First-principles data

thermal ALD of RhAl on Al/Rh-terminated RhAl(110) from RhH(PF3)4, then Al(N(CH3)2)3, then H2, doses: 10 Pa for 2 s then 100 Pa for 10 s then 100 Pa for 10 s, with 5 s purges | a mean-field microkinetic model on rev-vdW-DF2 (worse than guessing on published processes) (remark: this model missed its lab check; growth from the precursor alone may be false; saturation is unsure, as dense layers rebuild the surface; the cycles deposit an excess of the co-reactant's metal, with solid AlP favoured; the co-reactant alone keeps depositing its own metal) | net Al growth per cycle (400 °C): 2.7 atoms/nm² | net Rh growth per cycle (400 °C): 0.035 atoms/nm²
thermal ALD of NiAl on Al/Ni-terminated NiAl(110) from Ni(iPr-dad)2, then AlH(CH3)2, doses: 10 Pa for 2 s then 100 Pa for 10 s, with 5 s purges, iPr-dad: 1,4-diisopropyl-1,4-diazabutadiene | a mean-field microkinetic model on optB88-vdW//rev-vdW-DF2 (worse than guessing on published processes) (remark: this model missed its lab check; the model has no sink for the precursor's carbon, so any that stays limits growth; saturation is unsure, as dense layers rebuild the surface; no growth of NiAl, with solid AlN favoured; that may be false, as this functional puts deposition too far uphill; not yet steady) | net Al growth per cycle (200 °C): 0.00 atoms/nm² | net Ni growth per cycle (200 °C): 0.00 atoms/nm²
Ta(CH3O)5/Al(CH3CH(CH2)CH3)3 thermal ALD process for Al3Ta on the Al-terminated Al3Ta(110) surface, doses: 10 Pa for 2 s then 100 Pa for 10 s, with 5 s purges | a mean-field microkinetic model on r2SCAN+rVV10//rev-vdW-DF2 (worse than guessing on published processes) (remark: this model missed its lab check; the model has no sink for the precursor's carbon, so any that stays limits growth; saturation is unsure, as dense layers rebuild the surface; no growth of Al3Ta, with solid TaC favoured; that may be false, as this functional puts deposition too far uphill; the co-reactant alone keeps depositing its own metal; not yet steady) | net Al growth per cycle (100 °C): 0.00 atoms/nm² | net Ta growth per cycle (100 °C): 0.00 atoms/nm²
thermal atomic layer deposition of Al3Ti from Ti(CH3)Cl3 followed by Al(CH3)3 on the Al-terminated Al3Ti(110) surface, doses: 10 Pa for 2 s then 100 Pa for 10 s, with 5 s purges | a mean-field microkinetic model on r2SCAN+rVV10//rev-vdW-DF2 (worse than guessing on published processes) (remark: this model missed its lab check; the model has no sink for the precursor's carbon, so any that stays limits growth; saturation is unsure, as dense layers rebuild the surface; no growth of Al3Ti, with solid TiC favoured; that may be false, as this functional puts deposition too far uphill; not yet steady) | net Al growth per cycle (100 °C): 0.00 atoms/nm² | net Ti growth per cycle (100 °C): 0.013 atoms/nm² | net Al growth per cycle (200 °C): 0.0052 atoms/nm² | net Ti growth per cycle (200 °C): 0.00 atoms/nm²
thermal ALD of CoAl on Al/Co-terminated CoAl(110) from Co2(CO)8, then AlH(CH3)2, doses: 10 Pa for 2 s then 100 Pa for 10 s, with 5 s purges | a mean-field microkinetic model on optB88-vdW//rev-vdW-DF2 (worse than guessing on published processes) (remark: this model missed its lab check; growth from the precursor alone may be false; the model has no sink for the precursor's carbon, so any that stays limits growth; unlimited, CVD-like growth from an endless supply of gas, with solid C favoured; may be a numerical spike) | net Al growth per cycle (200 °C): 0.49 atoms/nm² | net Co growth per cycle (200 °C): 0.49 atoms/nm²
thermal ALD of RuAl on Al-terminated RuAl(100) from Ru(dmbd)(CO)3, then Al(N(CH3)2)3, then H2, doses: 10 Pa for 2 s then 100 Pa for 10 s then 100 Pa for 10 s, with 5 s purges, dmbd: 2,3-dimethylbutadiene | a mean-field microkinetic model on optB88-vdW//rev-vdW-DF2 (worse than guessing on published processes) (remark: this model missed its lab check; growth from the precursor alone may be false; the model has no sink for the precursor's carbon, so any that stays limits growth; the cycles deposit an excess of the co-reactant's metal, off the film's composition, with solid C favoured; the co-reactant alone keeps depositing its own metal) | net Al growth per cycle (400 °C): 400 atoms/nm² | net Ru growth per cycle (400 °C): 0.33 atoms/nm²
thermal ALD of CuAl2 on Al-terminated θ-CuAl2(001) from [Cu(iPr-amd)]2, then AlCl3, then H2, doses: 10 Pa for 2 s then 100 Pa for 10 s then 100 Pa for 10 s, with 5 s purges, iPr-amd: N,N'-diisopropylacetamidinate | a mean-field microkinetic model on RPBE//rev-vdW-DF2 (worse than guessing on published processes) (remark: this model missed its lab check; the precursor already loosens a ligand as it lands; the model has no sink for the precursor's carbon, so any that stays limits growth; saturation is unsure, as dense layers rebuild the surface; no growth of CuAl2, with solid C favoured; that may be false, as this functional puts deposition too far uphill; not yet steady) | net Al growth per cycle (100 °C): 0.00 atoms/nm² | net Cu growth per cycle (100 °C): 0.0052 atoms/nm²
thermal ALD of Al3Sc on Al/Sc-terminated Al3Sc(111) from ScCp2Cl, then Al(CH3)2Cl, then H2, doses: 10 Pa for 2 s then 100 Pa for 10 s then 100 Pa for 10 s, with 5 s purges | a mean-field microkinetic model on r2SCAN+rVV10//rev-vdW-DF2 (worse than guessing on published processes) (remark: this model missed its lab check; the model has no sink for the precursor's carbon, so any that stays limits growth; saturation is unsure, as dense layers rebuild the surface; no growth of Al3Sc, with solid Al4C3 favoured; that may be false, as this functional puts deposition too far uphill) | net Al growth per cycle (100 °C): 0.00 atoms/nm² | net Sc growth per cycle (100 °C): 0.00 atoms/nm²
thermal ALD of IrAl on Al/Ir-terminated IrAl(110) from Ir(C2H4)2Cp, then AlH3(N(CH3)3), doses: 10 Pa for 2 s then 100 Pa for 10 s, with 5 s purges | a mean-field microkinetic model on optB88-vdW//rev-vdW-DF2 (worse than guessing on published processes) (remark: this model missed its lab check; the model has no sink for the precursor's carbon, so any that stays limits growth; the cycles deposit an excess of the co-reactant's metal, with solid AlN favoured; the co-reactant alone keeps depositing its own metal) | net Al growth per cycle (100 °C): 7.6 atoms/nm² | net Ir growth per cycle (100 °C): 0.065 atoms/nm² | net Al growth per cycle (200 °C): 5100 atoms/nm² | net Ir growth per cycle (200 °C): 0.00 atoms/nm²
TiAl growth by thermal ALD from Ti(CH3)Cl3 followed by AlI3 and finally H2 on a γ-TiAl(110) substrate with Al termination, doses: 10 Pa for 2 s then 100 Pa for 10 s then 100 Pa for 10 s, with 5 s purges | a mean-field microkinetic model on RPBE//rev-vdW-DF2 (worse than guessing on published processes) (remark: this model missed its lab check; growth from the precursor alone may be false; the model has no sink for the precursor's carbon, so any that stays limits growth; saturation is unsure, as dense layers rebuild the surface; no growth of TiAl, with solid TiC favoured; that may be false, as this functional puts deposition too far uphill; the precursor alone deposits more if its residues can form a compound; not yet steady) | net Al growth per cycle (200 °C): -0.026 atoms/nm² | net Ti growth per cycle (200 °C): -0.033 atoms/nm²